DFT results

MgCuInTe2S [#8]
functional: DFT (r2SCAN)
density: 4.852 g/cm3
mean nearest-neighbor separation: 2.477 Å
a: 14.18 Å
b-axis length: 4.298 Å
lattice parameter c: 6.052 Å
interaxial angle β in the conventional cell: 114.6 degrees

ruthenium carbide (RuC2) [#71]
functional: DFT (r2SCAN)
density: 7.473 g/cm3
mean nearest-neighbor separation: 1.601 Å
a: 2.781 Å
b-axis length: 4.436 Å
lattice parameter c: 4.507 Å
mean first-shell distance at the C site: 1.349 Å

MgBe3Se3Te [#25]
functional: DFT (r2SCAN)
density: 4.178 g/cm3
mean nearest-neighbor separation: 2.332 Å
a: 3.851 Å
b-axis length: 3.854 Å
lattice parameter c: 11.13 Å
mean bond length between the Be site and its 4 nearest neighbours: 2.329 Å

gold gallium antimonide (Au5GaSb) [#123]
functional: DFT-PBEsol
density: 14.94 g/cm3
mean nearest-neighbor separation: 2.711 Å
a: 4.360 Å
lattice parameter c: 6.877 Å
mean bond length between the Ga site and its 8 nearest neighbours: 2.612 Å

magnesium cadmium oxide (Mg3CdO4) [#156]
functional: DFT (r2SCAN)
density: 4.015 g/cm3
mean nearest-neighbor separation: 1.988 Å
a: 3.304 Å
lattice parameter c: 10.91 Å
mean bond length between the Cd site and its 4 nearest neighbours: 2.171 Å

Pt2Te3S [#164]
functional: r2SCAN+D3(BJ)
density: 9.405 g/cm3
mean nearest-neighbor separation: 2.581 Å
a: 7.795 Å
lattice parameter c: 5.402 Å
average distance between S and its 3 nearest neighbours: 2.452 Å
average distance between Te and its 3 nearest neighbours: 2.683 Å

sodium aluminum selenide (NaAlSe2) [#166]
functional: DFT (r2SCAN)
density: 4.131 g/cm3
mean nearest-neighbor separation: 2.677 Å
a: 3.749 Å
lattice parameter c: 20.60 Å
mean bond length between the Se site and its 3 nearest neighbours: 2.581 Å

Na-Pd compound Na2Pd3 [#71]
functional: DFT-PBEsol
density: 6.043 g/cm3
mean nearest-neighbor separation: 2.693 Å
a: 4.429 Å
b-axis length: 5.120 Å
lattice parameter c: 8.852 Å
mean bond length between the Na site and its 15 nearest neighbours: 3.266 Å

diamond cubic Sn, +0.8% uniaxial strain along [001]
functional: DFT (r2SCAN)
density: 5.550 g/cm3
mean nearest-neighbor separation: 2.847 Å
smallest first-neighbour distance of tin: 2.847 Å
first-shell Sn bond distance (max.): 2.847 Å
mean transverse strain ε_trans: -0.261 %
lab value: unstrained Sn (α (gray tin, diamond cubic), Fd-3m): density 5.77 g/cm³

Zr-Ta-Ru compound ZrTa2Ru3 [#123]
functional: DFT (r2SCAN)
density: 12.74 g/cm3
mean nearest-neighbor separation: 2.713 Å
a: 3.109 Å
lattice parameter c: 10.20 Å
mean bond length between the Ta site and its 8 nearest neighbours: 2.700 Å

yttrium lutetium nickel antimonide (YLuNi2Sb2) [#115]
functional: DFT (r2SCAN)
density: 8.383 g/cm3
mean nearest-neighbor separation: 2.713 Å
average distance between Y and its 4 nearest neighbours: 2.736 Å
average distance between Lu and its 4 nearest neighbours: 2.702 Å

lead mercury zinc telluride (PbHg2ZnTe4) [#25]
functional: DFT (r2SCAN)
density: 6.785 g/cm3
mean nearest-neighbor separation: 2.783 Å
a: 4.574 Å
b-axis length: 9.909 Å
lattice parameter c: 6.395 Å
mean bond length between the Pb site and its 4 nearest neighbours: 3.140 Å

Mn-Au compound MnAu5 [#65]
functional: DFT (r2SCAN)
density: 16.72 g/cm3
mean nearest-neighbor separation: 2.863 Å
a: 4.096 Å
b-axis length: 12.39 Å
lattice parameter c: 4.070 Å
mean bond length between the Mn site and its 12 nearest neighbours: 2.875 Å

MgHg4SSeTe3 [Cm]
functional: DFT (r2SCAN)
density: 6.975 g/cm3
mean nearest-neighbor separation: 2.680 Å
a: 23.24 Å
b-axis length: 4.470 Å
lattice parameter c: 6.279 Å
interaxial angle β in the conventional cell: 105.4 degrees

ZrLiSi [P-6m2]
functional: DFT (r2SCAN)
density: 4.337 g/cm3
mean nearest-neighbor separation: 2.570 Å
a: 4.171 Å
lattice parameter c: 3.209 Å
mean bond length between the Li site and its 3 nearest neighbours: 2.408 Å

rock salt SrO [#225], +1.2% biaxial strain in the (110) plane
functional: DFT (r2SCAN)
density: 4.900 g/cm3
mean nearest-neighbor separation: 2.591 Å
smallest first-neighbour distance of oxygen: 2.591 Å
first-shell O bond distance (max.): 2.616 Å
strain component in the direction normal to (110): -0.731 %
lab value: unstrained SrO (cubic, Fm-3m): density 5.1 g/cm³ (298 K)

SnGe2Te6 [#15]
functional: DFT (r2SCAN)
density: 5.168 g/cm3
mean nearest-neighbor separation: 2.617 Å
a: 14.69 Å
b-axis length: 14.70 Å
lattice parameter c: 6.748 Å
interaxial angle β in the conventional cell: 114.7 degrees

BeMg3S3Se [#160]
functional: DFT (r2SCAN)
density: 2.491 g/cm3
mean nearest-neighbor separation: 2.337 Å
a: 3.907 Å
lattice parameter c: 38.89 Å
mean bond length between the Be site and its 4 nearest neighbours: 2.274 Å

Li2Ag2SeS [#6]
functional: DFT (r2SCAN)
density: 4.980 g/cm3
mean nearest-neighbor separation: 2.506 Å
average distance between S and its 7 nearest neighbours: 2.521 Å
average distance between Se and its 7 nearest neighbours: 2.604 Å

Sb3S2 [#139]
functional: r2SCAN+rVV10
density: 5.811 g/cm3
mean nearest-neighbor separation: 2.888 Å
a: 3.498 Å
lattice parameter c: 20.05 Å
mean first-shell distance at the Sb site: 3.268 Å

MgZn2PBr3 [#6]
functional: DFT (r2SCAN)
density: 3.714 g/cm3
mean nearest-neighbor separation: 2.417 Å
a: 6.766 Å
b-axis length: 4.054 Å
lattice parameter c: 6.941 Å
interaxial angle β in the conventional cell: 90.15 degrees

TiPd7 [Fm-3m], +3% biaxial strain in the (001) plane
functional: DFT (r2SCAN)
density: 10.88 g/cm3
mean nearest-neighbor separation: 2.746 Å
smallest first-neighbour distance of titanium: 2.746 Å
first-shell Ti bond distance (max.): 2.843 Å
strain component in the direction normal to (001): -4.128 %

platinum telluride (PtTe2) [#205]
functional: DFT (r2SCAN)
density: 10.16 g/cm3
mean nearest-neighbor separation: 2.739 Å
a: 6.652 Å
mean bond length between the Pt site and its 6 nearest neighbours: 2.739 Å
lab value: PtTe2 (CdI2 type, P-3m1): density 9.8 g/cm³ (single crystal, slightly Pt-deficient, trace S, hydrostatic weighing)

B4NAs3 [Amm2]
functional: DFT (r2SCAN)
density: 4.996 g/cm3
mean nearest-neighbor separation: 1.841 Å
a: 3.228 Å
b-axis length: 6.401 Å
lattice parameter c: 9.074 Å
mean first-shell distance at the B site: 1.873 Å